{"compound": "MgTe", "system": "(010) film, about 14 Å thick", "method": "hybrid DFT (HSE06)", "calculated min. direct gap [eV]": 3.265}